DFT results

When an O atom (bonded to 4 In; 3.03 Å from the defect) at interstitial H (charge +1; as a hydroxyl; nearest metals In at 2.6 Å, In at 2.6 Å, Zn at 2.7 Å, In at 2.8 Å and In at 3.3 Å) in amorphous In-Ga-Zn oxide (In:Ga:Zn = 10:1:1) is calculated with r²SCAN (remark: such values missed their lab check; a learned potential made the glass), the ¹⁷O quadrupole coupling C_Q (eQV_zz/h) is 1.98 MHz and the quadrupole asymmetry parameter η is 0.45.
When the reaction SiH3Cl* → SiH2Cl* + H* on Si-terminated CoSi2(111) precovered with 6.3 CH2CHCH2 per nm² (1.12 nm² cell) is calculated with RPBE//rev-vdW-DF2 (remark: the barrier may be too high, as the path starts above the reactants' lowest state; the surface itself rearranges; the layer rearranges into a higher form than its reference, and a lower one may exist; the search may have missed a lower arrangement of the layer; a lower path may have been missed; DFT didn't follow the whole path), the saddle-point energy with respect to the gaseous reactant is 2.91 eV.
When a shorted capacitor of polar (Pca21) Hf0.5Zr0.5O2 (001) between Ti-ended TiN(111) electrodes (8 cation planes thick, ordered alloy, rock-salt TiN strained to fit the film, single domain, polarization counted from cubic fluorite, with Sn in place of all the outermost cations at its top interface, polarized away from the top interface) is calculated with r2SCAN+rVV10 (remark: not checked against measurements; an interface reacted; the film became distorted at an interface), the film-center-to-bulk ratio of out-of-plane polarization is 52 %.
We ran PBE0-D3(BJ) on r2SCAN+rVV10 geometries on the reaction Ge-O + NH3 → Ge-NH2 + H-O of one molecule with one Ge-O bond in amorphous-phase GeO2 (at one 1.76 Å bond picked as typical, with the attacked Ge bonded to O at 1.74, O at 1.75, O at 1.76 and O at 1.77 Å, and the leaving O to 2 Ge at an angle of 126° to the bond) (remark: barely checked against measurements; a learned potential made the glass; other bonds change too; probably about 0.2 eV too low, to judge by coupled cluster on molecules; the highest of 2 saddles; the attacked bond doesn't fully break; a higher saddle may lie on the way) and found that its reaction barrier measured from the free molecule and the empty glass is 0.93 eV.
When an O atom (neighbours Zn at 1.84 Å (which has 3 O), Zn at 1.96 Å (4 O), Zn at 1.99 Å (3 O), Zn at 2.03 Å (4 O); 1.88 Å from the defect) at an O vacancy (charge 0; the missing O was bonded to 1 In and 4 Zn; nearest metals Zn at 1.7 Å, Zn at 1.7 Å, In at 2.3 Å, Zn at 2.3 Å and Zn at 2.4 Å) in amorphous In-Zn oxide (In:Zn = 1:5) (1 eV broadening, energy scale calibrated to ZnO's measured peak) is calculated with r2SCAN with half a core hole (remark: such values missed their lab check; a learned potential made the glass; it may ionize in a larger cell), the O K-edge onset energy (σ = 0.25 Mb) is 531.12 eV, the centre of gravity of the oxygen K-edge X-ray absorption spectrum over 528–548 eV is 539.04 eV, the O K-edge XAS peak position (1st of 4 peaks) is 532.3 eV, the energy of the 2nd of 4 maxima in the oxygen K-edge X-ray absorption spectrum is 535.5 eV, the O K-edge XANES peak position (peak 3 of 4) is 537.5 eV and the oxygen K-edge absorption peak energy (4th of 4 peaks) is 544.0 eV.
We ran HSE06 ΔSCF on r2SCAN+rVV10 geometries on a C atom (in C5H7O2, which has no bond to the surface; bonded to O and 2 C; one of 2 alike) of reacted acetylacetone (enol) (split into C5H7O2 (with no bond to the surface) and H (on N)) on GaN(10-10) surface with every topmost Ga capped by one NH2 and every topmost N by one H (coverage 1.01 per nm²) (remark: not checked against measurements; other products may be lower) and found that its core-electron binding-energy shift of C 1s relative to C bonded to O and 2 C in Hacac vapour, C–O 1.25 Å, C–C 1.43 to 1.50 Å is -2.05 eV.
We ran GGA-PBEsol on a single Co adatom on a 1-ML pseudomorphic Co film on Ru(0001) (remark: the same calculation in r2SCAN+rVV10 missed its lab check on metal adatoms; it's partly embedded in the top layer; the added element's arrangement is assumed) and found that its ΔE_ads from the free atom (negative = exothermic) is -4.901 eV.
We ran RPBE//rev-vdW-DF2 on H2O adsorbed on the Si-terminated NiSi2(111) surface precovered with 15.6 Si atoms/nm² (1.15 nm² cell) (remark: the same calculation in rev-vdW-DF2 missed its lab check on clean surfaces; it binds differently on the clean surface) and found that its ΔE_ads relative to the clean surface (positive = weaker adsorption) is 0.00 eV.
We ran HSE on interstitial hydrogen close to the interface between Al2SiO5 and GaN(0001) (3.3 Å into the amorphous Al2SiO5 from interface 2, the N face, (000-1), of GaN against Al2SiO5, bonded to 1 O at charge +1, bonded to 2 Al at charge -1) (remark: one site in one model) and found that its net spin polarization N↑ − N↓ in charge state 0 is 1 μB, its partial charge of the hydrogen atom from intrinsic atomic orbitals, charge state 0 is 0.04 e and its highest Hirshfeld atomic spin density, on H, q = 0 is 0.68 μB.
When an O atom (neighbours Ga at 1.86 Å (which has 4 O), Ga at 1.90 Å (5 O), Ga at 2.02 Å (6 O)) in Ga2O3 with an amorphous structure (defect-free, quenched sample 8) is calculated with HSE06 ΔSCF on r2SCAN geometries (remark: not checked against measurements; a learned potential made the glass), the O 1s XPS binding energy shift vs. the mean over O atoms in the defect-free film is -0.02 eV.
When the reaction HCN* → CN* + H* on Al/Cu-terminated η2-CuAl(001) (axes b < c < a) is calculated with r2SCAN+rVV10//rev-vdW-DF2 (remark: not checked against measurements), the ΔE_rxn (species adsorbed separately) is -0.22 eV.
When the bound B–vacancy pair, with the vacancy on the Ni site, in Ni2Si (dinickel silicide) (Pnma) (the lowest of the inequivalent Ni sites) is calculated with r²SCAN (remark: not checked against measurements; includes the vacancy's move to another kind of site), the log10 of the vacancy-to-host-atom ratio at which half of the boron is trapped at 100 °C is -10.9, the log10 of the vacancy-to-host-atom ratio at which half of the boron is trapped at 400 °C is -6.3 and the log10 of the vacancy-to-host-atom ratio at which half of the boron is trapped at 800 °C is -4.1.
We ran ωB97M-V/SMD//B3LYP-D4 on the second transition state in the aqueous cleavage of the Si-O bond of Si(OH)3-OSO2OH (a cluster model of SiO2 in sulfuric acid) by water (helped by NH3) (3 further explicit waters, etchant at 1 mol/L, associative path; at this point: Si-O breaks) and found that its Wiberg bond index of the Si–O bond to the leaving group is 0.21, its q_IAO(central Si) is 1.90 e and its intrinsic atomic orbital (IAO) charge of the departing oxygen is -1.02 e.
We ran ωB97M-V/SMD//B3LYP-D4 on the aqueous cleavage of the Ge-O bond of Ge(GeH3)(OH)2-OGeH3 (a cluster model of germanium's native oxide) by water (3 further explicit waters, in pure water, associative path) (remark: this method missed its lab check) and found that its electronic energy of the reactant complex relative to the isolated reactants is -43.2 kJ mol⁻¹, its TS1 electronic energy relative to infinitely separated reactants (Ge-O bond forming, 2 H transfers) is 35.7 kJ mol⁻¹, its electronic energy ΔE of the addition intermediate referenced to the free reactants is -12.9 kJ mol⁻¹, its relative electronic energy of TS2 (Ge-O scission, separated reactants as zero) is -11.7 kJ mol⁻¹ and its electronic energy of the post-reaction complex with respect to the separated reactants is -31.7 kJ mol⁻¹.
We ran r2SCAN+rVV10 on rev-vdW-DF2 geometries on an ordered monolayer of the thiol C11H25NS (R-SH → RS* + ½ H2, R = 11-aminoundecyl) on (111) face of bare iridium (4.49 molecules per nm², 2 per cell) (remark: this kind of calculation missed its lab check; such changes were mostly too negative) and found that its work function shift ΔΦ on coating is -2.35 eV.
We ran r²SCAN on wurtzite-structure Al0.67Sc0.33N with 16.7% of its cation sites occupied by Y ((0001) film at +2% biaxial strain, one quasi-random Al24Sc16Y8N48 cell, lowest unconstrained path found for polarization reversal in 48 formula units) (remark: not checked against measurements) and found that its barrier height for polarization switching is 30.6 meV per formula unit.
We ran TASK on interstitially incorporated H close to where an amorphous HfO2 film meets a single layer of MoS2 (0.4 Å into the monolayer MoS2 from interface 2, bonded to 1 O at charge +1, bonded to 1 Hf at charge -1) (remark: one site in one model; the same calculation in HSE06 missed its lab check) and found that its U_eff (q = 0) is -2.41 eV.
We ran r2SCAN ΔSCF on an O atom (neighbours Ga at 2.09 Å (which has 5 O), In at 2.18 Å (5 O), In at 2.18 Å (6 O), Zn at 2.29 Å (4 O), In at 2.29 Å (6 O)) in amorphous In-Ga-Zn oxide (In:Ga:Zn = 3:1:1) (defect-free, quenched sample 7) (remark: not checked against measurements; a learned potential made the glass) and found that its O 1s XPS binding energy shift vs. the mean over O atoms in the defect-free film is -0.06 eV.
When the Al–vacancy complex (Al_Mg–V_Mg) in MgO (magnesium monoxide) (Fm-3m) (charge +1, spin 1, about C2v symmetry, nucleus: Mg with 6 O at 2.01 to 2.23 Å, 2.23 Å from the atom with the most spin, mean of 2 alike) is calculated with DD-PBE0 on HSE06 geometries (remark: the isotropic part lacks core polarization), the isotropic hyperfine constant a(²⁵Mg) is 2.50 MHz and the axial component b of the ²⁵Mg hyperfine tensor (A_∥ = A_iso + 2b) is -0.48 MHz.
When the reaction H2O2* → 2 OH* on Pt(111) is calculated with RPBE//rev-vdW-DF2, the activation energy from the adsorbed reactant is 0.31 eV and the saddle-point energy with respect to the gaseous reactant is 0.35 eV.
We ran r2SCAN with HSE06 band edges on an Ir-for-Ta substitution in Aurivillius-phase strontium bismuth tantalum oxide (Cmc21) and found that its minimum stable charge q_min is -2 e.
When Hg on Al's site in α-Al2O3 (R-3c) (charge 0, spin 1/2, about C1 symmetry, nucleus: O with 3 Al at 1.83 to 1.98 Å and 1 Hg at 2.05 Å, 4.13 Å from the atom with the most spin) is calculated with HSE, the ¹⁷O A_iso is -38.8 MHz, the ¹⁷O anisotropic HFCC A_aniso (A∥ = A_iso + 2A_aniso) is -36.9 MHz, the electric quadrupole interaction constant eQV_zz/h of O-17 is -5.38 MHz, the η is 0.51, the net spin within the atom's Voronoi cell is 0.206 electrons and the integrated s spin density inside the atomic PAW sphere is 0.006 electrons.
When the gas-phase dissociative electron attachment e⁻ + ScH(OiPr)2 → Sc(OiPr)2⁻ + H is calculated with ωB97M-V//ωB97X-D3(BJ) (remark: not checked against measurements), the thermodynamic energy threshold E_thr at 0 K is 2.43 eV.
We ran GGA-PBEsol on Mg substituting for Mo at the tetragonal MoSi2(110)/Ti-terminated TiN(111) coincidence interface (one solute atom per 0.71 nm², matched at 4:9 surface cells, rotated by 0.1°, TiN strained by 0.9% and 0.6%) (remark: the same calculation in r2SCAN missed its lab check; an idealized interface, with no sites tried inside the TiN; the conductor would break within itself first) and found that its Rice-Wang strengthening energy per solute atom (positive = strengthening, negative = embrittling), solute remaining on the TiN surface is -0.86 eV.